[r2SCAN] TlIn₂IO₈ (space group Cmmm, #65): distance to the next valence band = 0.13 eV
[r2SCAN+rVV10 shifted to the HSE06 gap] CsHfCl₅ (space group Immm, #71): refractive index at 589 nm (along a) = 1.80, refractive index at 589 nm (along b) = 1.86, refractive index at 589 nm (along c) = 1.85
[r2SCAN] CaNiPdSi₂ (space group I4̄m2, #119): resistivity times mean free path along worst axis = 12.1 ×10⁻¹⁶ Ω m²
[r2SCAN] Hf2Ti3As2 (space group C2/m): mean Bader basin volume (Hf) = 18.2 Å³, mean Bader basin volume (Ti) = 13.7 Å³, mean Bader basin volume (As) = 23.1 Å³
[r2SCAN+rVV10] CsYCuBr6 (space group P1): formation energy = -1.5 eV/atom
[r2SCAN] MgTi₄GaC₂ (space group P6̄m2, #187): unscreened plasma energy of free electrons = 3.73 eV, least unscreened plasma energy over polarisations = 1.73 eV, lowest plasmon = 13.43 eV, sunlight absorbed by an opaque piece = 48 %, daylight through a 10 nm film = 29 %, width of hyperbolic range = 0.00 eV
[r2SCAN] Y₆Cu₂S (space group P2₁/c, #14): states at the Fermi level per eV per atom of its element (Y 4d) = 0.95, states at the Fermi level per eV per atom of its element (Cu 3d) = 0.077, states at the Fermi level per eV per atom of its element (S 3p) = 0.037
[r2SCAN] TaRuAs (space group Pnma): colour CIELAB (L*) = 79, colour CIELAB (a*) = -1, colour CIELAB (b*) = 2, colour CIELAB (C*) = 3
[r2SCAN+SOC] C13H12Cl2N4OPb (space group P-1): valence spin splitting = 0.00 meV, valence spin splitting coefficient α = 0.00 eV Å, conduction spin splitting = 0.00 meV, conduction spin splitting coefficient α = 0.00 eV Å
[r2SCAN] Ag₂RhIn (space group P4/mmm, #123): interband ε2 (3 eV) = 15, interband ε2 (5 eV) = 6.0
[GW (G0W0@HSE06)] CuCr₂O₄ (space group I4₁/amd, #141): calculated least direct gap = 2.78 eV, calculated band gap with spin-orbit coupling = 2.69 eV, distance between the two spins' valence tops = 1.13 eV, distance between the two spins' conduction bottoms = 1.40 eV, quasiparticle weight at valence top = 0.75, quasiparticle weight at conduction bottom = 0.69
[r2SCAN+rVV10] Rb₂Tl₃Br₅ (space group C2/m, #12): volume = 37 Å³/atom
[r2SCAN+rVV10] La₅In₂Te₂ (space group Cmce, #64): formation energy = -1.1 eV/atom
[r2SCAN] Ba3BiZr2O9 (space group P-3m1): magnetisation = 0.050 T, spin polarisation at Fermi level = 10 %
[r2SCAN] TbTi₂Ga₄ (space group I4/mmm, #139): elastic constant (C11) = 200 GPa, elastic constant (C12) = 79.8 GPa, elastic constant (C13) = 49.5 GPa, elastic constant (C33) = 171 GPa, elastic constant (C44) = 44.4 GPa, elastic constant (C66) = 96.7 GPa
[r2SCAN] PtB (space group R3̄m, #166): unscreened plasma energy of free electrons = 3.93 eV, least unscreened plasma energy over polarisations = 2.41 eV, sunlight absorbed by an opaque piece = 48 %, daylight through a 10 nm film = 31 %, mean interband ε2 from 800 to 2500 nm = 26
[r2SCAN] Ti₆IrBi₂ (space group P6̄2m, #189): bulk modulus = 108 GPa
[r2SCAN] K₃TaCl₂F₆ (space group P3̄m1, #164): electron mass (along c) = 5.1 m_e
[r2SCAN] Ca2Au15In2 (space group R-3m): states at Fermi level with spin-orbit coupling = 0.37 per eV per atom
[r2SCAN+rVV10] PtSnF₆ (space group C2/m, #12): nearest neighbours (Sn–F) = 1.89 Å, nearest neighbours (Pt–F) = 1.99 Å
[r2SCAN] ZrNi₄Al₂ (space group P2₁/m, #11): width of hyperbolic range = 0.00 eV, mean interband ε2 from 800 to 2500 nm = 38
[r2SCAN] Ti₃Pt₂Ga₂ (space group C2/m, #12): log moment slope with log volume = 0.20, hydrostatic bulk modulus = 156 GPa
[r2SCAN] Na₆AgF₁₂ (space group R3̄, #148): volume = 14 Å³/atom
[r2SCAN] La₃NiGa₈Al₂ (space group Pmmm, #47): mean Bader charge (La) = 1.42 e, mean Bader charge (Ni) = -1.70 e, mean Bader charge (Ga) = -0.62 e, mean Bader charge (Al) = 1.20 e